Simulation summary

AsS3Sc4 [I4/mmm, no. 139], (101) surface plane, top layer ScS, then ScS and ScAs by r2SCAN → work function 2.57 eV
D03-ordered CoFe3, (111) surface plane, top layer half a layer of Fe, then Fe and Co by r2SCAN → work function 3.99 eV
CaCo2Ge2 [I4/mmm, no. 139], (103) surface plane, top layer Co, then Ge by r2SCAN → work function 3.85 eV
Ni7PdSi8 [P-1], (010) surface, ending in Ni over Si, Si, Ni, Si and Ni by r2SCAN → work function 4.70 eV
GeNiPd [P4/nmm, no. 129], (100) surface plane, top layer half a layer of GeNiPd, then GeNiPd by r2SCAN → work function 4.63 eV
La2YB10O19 [C2], (110) surface, ending in O over O and La by r2SCAN → work function 1.73 eV
RhSn4 [P3_121, no. 152], (10-10) surface plane, top layer Sn, then Sn and RhSn2 by r2SCAN → work function 4.26 eV
epsilon-Fe2N [P-31m, no. 162], (11-21) surface plane, top layer N, then 3 Fe by r2SCAN → work function 4.60 eV
GeSSc2 [R-3m, no. 166], (0001) surface plane, top layer half a layer of S, then Sc by r2SCAN → work function 4.66 eV
AgIrSbO6 [P-31c], (0001) surface, ending in 3 O over IrSb by r2SCAN → work function 7.92 eV
Br2Cu3O4Sr2 [I4/mmm, no. 139], (112) surface plane, top layer Cu2O2, then Sr by r2SCAN → work function 4.37 eV
Al3Os2 [I4/mmm, no. 139], (101) surface plane, top layer Al, then Os by r2SCAN → work function 4.43 eV